Simulation summary

Task: estimate the r²SCAN result for a substitutional fluorine impurity (F_O) in amorphous In-Ga-Zn-O of composition In:Ga:Zn = 2:1:3 (oxygen position formerly bound to indium at 2.10, 2.10 and 2.26 Å and zinc at 2.17 Å, Fermi level at the bottom of the conduction band, relative to half a molecule each of F2 and O2) (remark: a learned potential made the glass; not checked against measurements; one site in one model).
Answer: formation energy of the defect in the +1 charge state -1.62 eV

Q: What does rev-vdW-DF2 give for the decomposition of surface-bound CHCHCHCHC(CH)O to surface-bound CHCHCHCHC(C)O and hydrogen adatom on Ir(211) (remark: this method missed its lab check)?
A: The ETS − EIS, with the adsorbed reactant as initial state is 1.03 eV.

Q: What does harmonic transition-state theory on RPBE//rev-vdW-DF2 give for CH3O(ads) → CH3(ads) + O(ads) on NiSi(010) (Ni/Si termination, b < a < c)?
A: The 200 °C forward rate constant, log10(k/s⁻¹) is 0.4, the 300 °C forward rate constant, log10(k/s⁻¹) is 2.8, the 400 °C forward rate constant, log10(k/s⁻¹) is 4.4 and the lg(k_rev/s⁻¹) at 300 °C, site-normalised, unit coverages is -7.1.

Q: What does r²SCAN-D4/SMD//B3LYP-D4 with no outer waters give for the aqueous conversion of [WO(OH)3(H2O)2] (distorted octahedral, doublet) to [WO(OH)3(H2O)] (trigonal bipyramidal, doublet) (balancing H2O in the liquid state) (remark: not checked against measurements)?
A: The standard Gibbs free energy change at 25 °C is -7.8 kJ/mol.

Task: estimate the r²SCAN+rVV10 result for polar orthorhombic HfO2 (Pca2₁) with N on 6.25% of anion sites, charge-compensated by vacancies on 3.12% of O sites (fully relaxed Hf32O58N4 supercell, single-domain, x_1 along the long axis and x_3 along P, with P referenced to fluorite) (remark: not checked against measurements).
Answer: C44 82 GPa, C55 85 GPa and C66 114 GPa

Task: estimate the HSE06 on r²SCAN+rVV10 geometries result for polar Pca2₁ ZrO2 containing Al on 6.25% of cation sites together with compensating O-site vacancies on 1.56% of O sites ((111) film, 0% biaxial strain, one Zr30Al2O63 SQS, lowest-barrier unconstrained switching path found, 32 f.u.) (remark: not checked against measurements).
Answer: ferroelectric switching barrier 21.3 meV per formula unit

Q: What does r²SCAN+rVV10 give for the reaction HfCp(NMe2)3 → C11H22HfN3* + H* (by C-H scission; HfCp(NMe2)3 = (cyclopentadienyl)tris(dimethylamido)hafnium) at a full inhibitor layer of butanethiol (bound by BuSH → C4H9S* + ½ H2; 5.7 per nm²), less one molecule per cell, on bare Ru(0001) surface (cell footprint 1.57 nm²) (remark: not checked against measurements; a higher saddle may lie on the way; an unconfirmed saddle)?
A: The TS energy relative to separated reactants is 1.77 eV, the ΔE‡ (from the adsorbed state) is 2.51 eV and the TS energy on the inhibited surface relative to that on the uninhibited surface, each at its best site is 4.82 eV.

Q: What does r²SCAN+rVV10 give for the reaction PH2* → PH* + H* (decomposition of an adsorbed fragment; the group's H moves to a surface Ge atom that is two bonds from its site, and its P atom bonds to a surface Ge atom that is two bonds from its site) at the two atoms of one dimer (Ge-PH2 and Ge-H) on otherwise clean Ge(001)-2×1, strained by −1.5% in its plane (2.48 nm² cell) (remark: its electronic state is in doubt)?
A: The zero-point energy difference between transition state and initial state is -0.12 eV.